Simulation summary

r2SCAN with HSE06 band edges run on CaAgSb (Pnma, No. 62), Li substituting for Ca (Li_Ca) (remark: Its formation energy is below zero at every Fermi level, so either the crystal takes up this defect in bulk, or a competing phase that would limit it isn't listed) finished: (0/-1) defect level above the top of the valence band = 0.01 eV, (0/-1) defect level below the bottom of the conduction band = 0.41 eV
r2SCAN with HSE06 band edges run on SrVO2(SeO3)F (Pbca, No. 61), Ni substituting for vanadium (Ni_V), growth conditions most conducive to defect formation (remark: further charges may be stable) finished: formation energy (EF = Eg/2) = 3.16 eV